Q: What does RPBE//rev-vdW-DF2 give for Mo(PF₂)₂(PF₃)₂(ads) on Mo(110) (remark: the same calculation in rev-vdW-DF2 missed its lab check; some starts fell apart, so it may be short-lived)?
A: The formation energy relative to Mo(s), HF(g), PH₃(g) and H₂(g) is -6.41 eV.

Q: What does r²SCAN+rVV10//rev-vdW-DF2 give for adsorbed Ti(N(CH₃)₂)Cl₂ on the nitrogen/titanium-terminated (100) surface of TiN (remark: the same calculation in rev-vdW-DF2 missed its lab check)?
A: The formation energy w.r.t. Ti(s) + CH₄(g) + NH₃(g) + HCl(g) + H₂(g) is -3.74 eV.

Task: estimate the optB88-vdW//rev-vdW-DF2 result for cyclo[CH2CH2CHCHCH] adsorbed on Si-terminated Mo3Si(110) (remark: the same calculation in rev-vdW-DF2 missed its lab check).
Answer: reaction energy of formation from gaseous CH₄ and gaseous H₂ 4.29 eV

Task: estimate the r2SCAN result for oxygen vacancy (V_O) close to the interface between amorphous Al₂O₃ and amorphous InGaZnO₄ (0.4 Å into the amorphous Al2O3 from interface 2, at a site bonded to 2 Al + 2 In, Fermi level at the VBM of amorphous InGaZnO4, against O2 molecules) (remark: one site in one model; not checked against measurements).
Answer: E_form(q = +1) 3.52 eV and E_form(q = 0) 5.19 eV

Task: estimate the RPBE//rev-vdW-DF2 result for CH₂ adsorbed on the Al/Ni-terminated NiAl(110) surface (remark: the same calculation in rev-vdW-DF2 missed its lab check).
Answer: reaction energy of formation from gaseous CH₄ and gaseous H₂ 1.96 eV

Task: estimate the r²SCAN+rVV10//rev-vdW-DF2 result for SiI3 adsorbed on Si-terminated C54-TiSi2(111) (remark: the same calculation in rev-vdW-DF2 missed its lab check).
Answer: formation energy taking HI(g), SiH₄(g) and H₂(g) as reference states -3.38 eV

Task: estimate the optB88-vdW//rev-vdW-DF2 result for CH₃C(C)CH adsorbed on an aluminum-terminated γ-TiAl(110) slab (remark: the same calculation in rev-vdW-DF2 missed its lab check).
Answer: reaction energy of formation from gaseous CH₄ and gaseous H₂ 3.62 eV

Task: estimate the RPBE//rev-vdW-DF2 result for CHCC(O)CHC(ads) on Ir(211) (remark: the same calculation in rev-vdW-DF2 missed its lab check).
Answer: formation energy taking CH₄(g), H₂O(g) and H₂(g) as reference states 7.06 eV

Q: What does r2SCAN give for fluorine incorporated in place of oxygen in an amorphous InGaZnO₄ network quenched at 3 kelvin per picosecond (at an O site originally bonded to Zn at 1.99 Å, In at 2.03 Å, In at 2.05 Å, Fermi level at the conduction band minimum, against ½F2 and ½O2) (remark: a learned potential made the glass; not checked against measurements; one site in one model)?
A: The E_form, charge state +1 is -1.33 eV.

Task: estimate the r²SCAN+rVV10//rev-vdW-DF2 result for SiH₂I adsorbed on the Ni/Si-terminated NiSi(111) surface (remark: the same calculation in rev-vdW-DF2 missed its lab check).
Answer: formation energy taking SiH₄(g), HI(g) and H₂(g) as reference states -1.95 eV

Q: What does r²SCAN+rVV10//rev-vdW-DF2 give for CNH₂(ads) on Ru(101̄1) (remark: the same calculation in rev-vdW-DF2 missed its lab check)?
A: The formation energy taking CH₄(g), NH₃(g) and H₂(g) as reference states is 0.31 eV.

Q: What does r²SCAN+rVV10//rev-vdW-DF2 give for atomic H adsorbed on Al-terminated θ-CuAl2(001) precovered with 2.7 (Cp) per nm² (1.83 nm² cell) (remark: the same calculation in rev-vdW-DF2 missed its lab check on clean surfaces)?
A: The E_f [reference species: H₂(g)] is -0.15 eV.

Task: estimate the HSE06 result for fluorine incorporated in place of oxygen in an amorphous In-Ga-O network (In-to-Ga ratio of 3 to 1) (at an O site originally bonded to Ga at 1.81 Å, Ga at 1.99 Å, In at 2.10 Å, Fermi level at the conduction band minimum, against ½F2 and ½O2) (remark: a learned potential made the glass; not checked against measurements; one site in one model; includes a lasting rearrangement of the glass).
Answer: E_form, charge state -1 0.87 eV

Task: estimate the rev-vdW-DF2 result for Al(CH3CH(CH2)CH3)Cp adsorbed on Al/Ir-terminated IrAl(110) (remark: this method missed its lab check).
Answer: energy of formation from Al(s), CH₄(g) and H₂(g) 5.12 eV

Q: What does rev-vdW-DF2 give for Mo(CO)2 adsorbed on Si-terminated hexagonal MoSi2(10-11) (remark: this method missed its lab check; the surface itself rearranges)?
A: The formation energy relative to Mo(s), CH₄(g), H₂O(g) and H₂(g) is 3.02 eV.

Q: What does HISS give for an O-vacancy defect near the Al₂O₃–4H-SiC(0001) interface (0.5 Å into the amorphous Al2O3 from interface 2, the C face, (000-1), of 4H-SiC against Al2O3, at a site bonded to 1 Al + 1 C, Fermi level at the VBM of 4H-SiC, against O2 molecules) (remark: one site in one model; a lower structure may be missing; not checked against measurements)?
A: The E_form(q = +2) is 2.67 eV.

Q: What does HISS give for O interstitial in amorphous In-Zn-O (In:Zn = 1:2) (at a site where it rests at charge 0 as a peroxide ion, with O bonded to Zn at 2.00 Å, Zn at 2.07 Å, In at 2.24 Å, and O bonded to In at 2.19 Å, In at 2.51 Å, Fermi level at the conduction band minimum, against ½O2) (remark: a learned potential made the glass; not checked against measurements, and a related check on crystals missed; a single hole may be bound too weakly; one site in one model; a lower form of another sort isn't counted)?
A: The E_form, charge state -1 is 0.08 eV.

Q: What does r²SCAN+rVV10//rev-vdW-DF2 give for CHCHCHC(ads) on Co(0001) (remark: the same calculation in rev-vdW-DF2 missed its lab check)?
A: The reaction energy of formation from gaseous CH₄ and gaseous H₂ is 5.07 eV.

Task: estimate the HISS result for an O-vacancy defect near the Hf₀.₅Zr₀.₅O₂(100) (orthorhombic)/SiO₂ (amorphous) interface (0.7 Å into the amorphous SiO2 from interface 2, at a site bonded to 1 Hf + 1 Si, Fermi level at the VBM of orthorhombic Hf0.5Zr0.5O2, against O2 molecules) (remark: one site in one model; probably a metastable form; not checked against measurements).
Answer: E_form(q = +1) 0.97 eV

Q: What does r²SCAN+rVV10//rev-vdW-DF2 give for Ni(cyclo[C(CHCH3)CHCHCHCH])(EtCp) adsorbed on Ni-terminated δ-Ni2Si(100) (axes b < a < c) (remark: the same calculation in rev-vdW-DF2 missed its lab check)?
A: The energy of formation from Ni(s), CH₄(g) and H₂(g) is 12.34 eV.

Task: estimate the optB88-vdW//rev-vdW-DF2 result for Mo((CH3)3CN)2(NH2) adsorbed on Mo/N-terminated β-Mo2N(001) (remark: the same calculation in rev-vdW-DF2 missed its lab check; the program warned about an electronic state).
Answer: formation energy relative to Mo(s), CH₄(g), NH₃(g) and H₂(g) 2.02 eV

Q: What does HSE06 give for an O vacancy holding one H in amorphous In-Ga oxide (In:Ga = 1:5) (mean over 9 sites with 1 In + 2 Ga around the site, Fermi level at the conduction band minimum, against ½O2 and ½H2) (remark: a learned potential made the glass; not checked against measurements)?
A: The E_form, charge state +1 is 3.92 eV.

Q: What does rev-vdW-DF2 give for Ir(CH3C(O)CHC(CH2)O)(acac) adsorbed on Si-terminated IrSi(011) (axes b < a < c) (acac: acetylacetonate) (remark: this method missed its lab check)?
A: The formation energy relative to Ir(s), CH₄(g), H₂O(g) and H₂(g) is 8.78 eV.

Task: estimate the RPBE//rev-vdW-DF2 result for SiH2I adsorbed on Ru/Si-terminated CsCl-type RuSi(110) (remark: the same calculation in rev-vdW-DF2 missed its lab check).
Answer: formation energy taking SiH₄(g), HI(g) and H₂(g) as reference states -1.42 eV

Task: estimate the HSE06 (relaxed in HSE06) result for chlorine incorporated in place of oxygen in an amorphous Ga-Zn-O network (Ga-to-Zn ratio of 1 to 5) (at an O site originally bonded to Ga at 1.82 Å, Zn at 1.94 Å, Zn at 2.07 Å, Zn at 2.11 Å, Fermi level at the conduction band minimum, against ½Cl2 and ½O2) (remark: a learned potential made the glass; not checked against measurements; one site in one model; the ion has left its site, so it's more like an interstitial near a neutral vacancy).
Answer: E_form, charge state -1 2.26 eV

Q: What does r²SCAN+rVV10//rev-vdW-DF2 give for Pt(cyclo[CCHCHCHCH])(CH3)3 adsorbed on Si-terminated PtSi(011) (axes b < a < c) (remark: the same calculation in rev-vdW-DF2 missed its lab check)?
A: The energy of formation from Pt(s), CH₄(g) and H₂(g) is 8.10 eV.

Q: What does HSE06 (relaxed in HSE06) give for interstitial F in amorphous In-Ga oxide (In:Ga = 1:1) (at a site where it rests at charge -1 as a fluoride ion, with F bonded to Ga at 1.94 Å, Ga at 1.97 Å, Fermi level at the conduction band minimum, against ½F2) (remark: a learned potential made the glass; not checked against measurements; one site in one model)?
A: The E_form, charge state -1 is -2.92 eV.

Q: What does HSE06 (relaxed in HSE06) give for F on O's site in amorphous In-Ga-Zn oxide (In:Ga:Zn = 5:1:3) (at an O site originally bonded to Zn at 1.91 Å, Zn at 1.98 Å, In at 2.29 Å, In at 2.50 Å, Fermi level at the conduction band minimum, against ½F2 and ½O2) (remark: a learned potential made the glass; not checked against measurements; one site in one model; includes a lasting rearrangement of the glass)?
A: The E_form, charge state +1 is -1.88 eV.

Task: estimate the r2SCAN result for a neutral Al vacancy in V2AlC (space group P63/mmc) (remark: not checked against measurements).
Answer: formation energy with μ_Al = E_bulk(Al) 2.98 eV

Task: estimate the r2SCAN result for oxygen interstitial defect in amorphous In-Ga-Zn oxide of metal composition In:Ga:Zn = 1:2:1 (at a site where it rests at charge 0 as a peroxide ion, with O bonded to Ga at 1.97 Å, Zn at 2.06 Å, and O bonded to In at 2.15 Å, In at 2.16 Å, Fermi level at the conduction band minimum, against ½O2) (remark: a learned potential made the glass; not checked against measurements, and a related check on crystals missed; a single hole may be bound too weakly; one site in one model).
Answer: E_form, charge state -1 0.42 eV

Task: estimate the HSE06 result for interstitial O in amorphous In-Ga-Zn oxide (In:Ga:Zn = 5:1:6) (at a site where it rests at charge 0 as a peroxide ion, with O bonded to Zn at 2.04 Å, In at 2.22 Å, and O bonded to In at 2.36 Å, In at 2.44 Å, In at 2.47 Å, Fermi level at the conduction band minimum, against ½O2) (remark: a learned potential made the glass; not checked against measurements, and a related check on crystals missed; one site in one model; includes a lasting rearrangement of the glass).
Answer: E_form, charge state -2 -0.72 eV

Task: estimate the optB88-vdW//rev-vdW-DF2 result for SiH₂SiH₂ adsorbate on NbSi₂(101̄2), Si-terminated (remark: the same calculation in rev-vdW-DF2 missed its lab check; an adsorbate has partly split).
Answer: reaction energy of formation from gaseous SiH₄ and gaseous H₂ -1.33 eV